Ag₃NpO₄ (Fmmm) / SevenNet-l3i5 (machine-learned potential) / volume: 15.3 Å³ per atom
TiHfCN (R3m) / DFT (PBEsol) / volume: 10.8 Å³ per atom
ordered Cs₀.₇₅Na₀.₂₅Te (Immm) / r2SCAN meta-GGA / volume: 49.9 Å³ per atom
CrFePt₆ (P4/mmm) / PET-OMat-S (machine-learned potential) / volume: 14.9 Å³ per atom
GaBrI₂ (P1̄), pressurized to 4 GPa / rev-vdW-DF2 / volume: 30.5 Å³ per atom
Ag4Al (R-3m) / DFT-LDA / volume: 16.0 Å³ per atom
HfNi₆Ge₆ (P6/mmm), -1.5% (0001) biaxial strain / GAM / volume: 12.8 Å³ per atom
Na2SrSe2 (P-3m1) / MACE-MPA-0+D3(BJ) (machine-learned potential) / volume: 27.0 Å³ per atom
InAlPSb (P4̄m2) / PET-MAD-S 1.6 (machine-learned potential) / volume: 27.3 Å³ per atom
TiSe₃ (Cmcm) / r2SCAN+D3(BJ) / volume: 21.9 Å³ per atom
CdZn₃S₂Se₂ (Pmm2) / r2SCAN meta-GGA / volume: 22.5 Å³ per atom
RuCoPbO₆ (P312), under uniaxial strain of -0.75% in the [0001] direction / r2SCAN meta-GGA / volume: 11.9 Å³ per atom
LaLuCu₂O₄ (P3̄m1) / SCAN / volume: 16.2 Å³ per atom
Pb₂Ti₄O₉F₂ (C2/m), -2% (010) biaxial strain / r2SCAN meta-GGA / volume: 12.2 Å³ per atom
Zn₂SnSiAs₄ (I4̄) / optPBE-vdW / volume: 24.6 Å³ per atom
MoSn₂S₄Se₂ (C2/m) / r2SCAN+rVV10 / volume: 23.0 Å³ per atom